[r²SCAN+rVV10] tetragonal Nb25Rb2Sb6Te4I2 (P-4m2, #115): formation enthalpy = -0.44 eV atom⁻¹
[r²SCAN+D4] monoclinic ThAgYTe4 (P21/m, #11): formation enthalpy = -1.20 eV atom⁻¹